First-principles data

r²SCAN with a full core hole run on amorphous In-Ga-Zn oxide (In:Ga:Zn = 1:2:1), O atom (neighbours Ga at 1.82 Å (which has 4 O), Ga at 1.96 Å (6 O), Zn at 1.97 Å (5 O)), defect-free, quenched sample 3, 1 eV broadening, energy scale calibrated to ZnO's measured peak (remark: not checked against measurements; a learned potential made the glass) finished: oxygen K-edge photoabsorption cross section at peak 1 of 3 = 1.10 Mb, oxygen K-edge photoabsorption cross section at peak 2 of 3 = 0.89 Mb, O K-edge XANES intensity at the top of peak 3 of 3 (as a cross section) = 0.52 Mb
r²SCAN+rVV10 run on Rh(111) surface, no adsorbates or surface termination groups, reaction F* + H* → HF (ligand's removal by adsorbed hydrogen; following HF → F* + H*), 0.99 nm² cell (remark: not checked against measurements; r2SCAN+rVV10's magnetism here may be an artefact) finished: forward reaction barrier, Ea,fwd = 0.96 eV, reverse activation barrier measured from the adsorbed final state = 0.55 eV
transition-state theory on optB88-vdW//r²SCAN+rVV10 run on bare (110) face of molybdenum, tetrakis(dimethylamido)hafnium adsorbed on a full inhibitor layer of acetic acid (bound by AcOH → C2H3O* + O* + ½ H2; 3.9 per nm²), less one molecule per cell,, 1.54 nm² cell, gas at 10 Pa (remark: not checked against measurements; with estimated vibrations) finished: log10(equilibrium coverage) of the molecularly adsorbed species at 250 °C, as a fraction of sites and with reactions neglected = -2.0
r2SCAN run on wurtzite-structure AlN with 6.25% anion-site occupancy by oxygen and 2.08% charge-compensating metal-site vacancies, (0001) film at -1% biaxial strain, Al47N45O3 cell (remark: not checked against measurements) finished: c-axis longitudinal speed of sound under open-circuit conditions = 11.20 km/s
B2GP-PLYP-D3(BJ)//ωB97X-D3(BJ) run on reaction CBrI2(g) → CI2(g) + Br(g) (remark: not checked against measurements) finished: bond strength (BDE, 0 K) = 2.51 eV
r²SCAN+rVV10 run on a single Ru adatom on one layer of pseudomorphic Al on Ru(0001) (remark: the added element's arrangement is assumed) finished: nearest-neighbor Al distance at the saddle point of the minimum-barrier hop = 2.26 Å, height above the topmost atom of the clean surface at the saddle point of the lowest-barrier hop = 1.70 Å, magnitude of the adatom's Hirshfeld spin moment at the transition state of the lowest-barrier hop = 0.00 μ_B
PBEsol run on interfacial Ni in the Ir(111)/Ti-TiN(111) coincidence interface (Ti-terminated TiN), one solute atom per 1.02 nm², matched at 16:13 surface cells, rotated by 13.9°, TiN strained by 0.8% and 0.8% (remark: the same calculation in r2SCAN missed its lab check; an idealized interface, with no sites tried inside the TiN; the conductor would break within itself first) finished: solute-induced change in the work of separation per solute atom in the Rice-Wang model, solute on the TiN side after fracture (negative = embrittling) = 0.38 eV
r²SCAN+rVV10 run on free-standing brookite TiO2 nanosheet with (100) faces and 6 cation layers, indexed on a 9.2 × 5.4 × 5.1 Å cell, with 1 HF taken up on each face per 28 Å² cell (remark: not checked against measurements) finished: distance between cation planes 1 and 2, counting inward from the surface (average of top and bottom faces) = 2.339 Å, distance between cation planes 2 and 3, counting inward from the surface (average of top and bottom faces) = 2.216 Å, distance between cation planes 3 and 4, counting inward from the surface (average of top and bottom faces) = 2.348 Å
LAK + defect scattering theory run on Ni2Si in Pnma, substitutional W impurity at the Ni site, the 4c Ni site whose nearest neighbor is Si at 2.32 Å (remark: not checked against measurements) finished: orientationally averaged specific residual resistivity (dilute limit) = 34.1 μΩ cm per at.%
HSE06 ΔSCF on r²SCAN+rVV10 geometries run on hydroxylated wurtzite ZnO(0001), with 5.6 bridging OH per nm², surface Zn atom (bonded to 4 O; 1.3 Å below the adsorbate-free surface's top heavy atom; one of 2 alike) beside the adsorbed product of the step O-ZnEt* + O3 → O-Zn(OOOEt)* (earlier: ZnEt2 binds at O-H and loses Et as C2H6), coverage 0.92 per nm² (remark: its lab check passed, but had no case like this; the slab has an unscreened polarization field; the slab's own field lowers the top's lines by roughly 0.2 eV against the substrate's; the product may have lower forms) finished: ΔEB(Zn 2p3/2) relative to the substrate line = 0.48 eV
HSE06 on r²SCAN+rVV10 geometries run on wurtzite-type Al0.75Sc0.25N doped with zinc on 4.17% of the cation sites and oxygen on 4.17% of the anion sites, stress-free, one quasi-random Al34Sc12Zn2N46O2 cell, lowest unconstrained path found for polarization reversal in 48 formula units (remark: not checked against measurements) finished: ΔEsw (switching barrier) = 73.0 meV per formula unit
scalar-relativistic MP2 run on isolated system of one neutral potassium atom and one neutral cobalt atom, lowest electronic state found, classical scattering by the repulsive part of the potential, by centre-of-mass energy (remark: not checked against measurements; far from CCSD(T), as second order isn't enough) finished: momentum-transport cross section for collisions at 100 eV = 2.93 Å², momentum-transport cross section for collisions at 300 eV = 1.79 Å², momentum-transport cross section for collisions at 1000 eV = 0.975 Å², momentum-transport cross section for collisions at 3000 eV = 0.470 Å²
PBE0-D3(BJ)//ωB97X-D3(BJ) run on CF3⁻ formation from TeH(CF3) by gas-phase DEA with loss of neutral TeH (remark: not checked against measurements) finished: thermodynamic energy threshold E_thr at 0 K = 0.58 eV
detailed balance with unit sticking on optB88-vdW//rev-vdW-DF2 run on Hacac adsorbed on Si-terminated PtSi(011) (axes b < a < c), Hacac: acetylacetone (enol) (remark: the same calculation in rev-vdW-DF2 missed its lab check on binding energies) finished: log10 of the rate constant for desorption in s⁻¹ at 200 °C = -2.5, log10 of the rate constant for desorption in s⁻¹ at 300 °C = 1.1, log10 of the rate constant for desorption in s⁻¹ at 400 °C = 3.7
PBEsol run on rock salt ZrN in Fm-3m, substitutional S impurity at the N site (remark: not checked against measurements) finished: relaxation volume = 10.6 Å³, slope of the defect formation energy versus biaxial strain in the (001) plane (tensile positive) = -288 meV/%, slope of defect formation energy vs. axial tensile strain, uniaxial stress in the [100] direction = -121 meV/%
LAK on r²SCAN geometries run on heavily phosphorus-doped germanium (Fd-3m, 3.12% of sites substituted, 1.4×10²¹ cm⁻³), periodic array of neutral dopants, at the undoped r2SCAN lattice, no spin-orbit coupling, conduction band edge taken at L (remark: not checked against measurements; the Fermi level is uncertain; the sampled k-points may miss some valleys) finished: EF − EC = 0.485 eV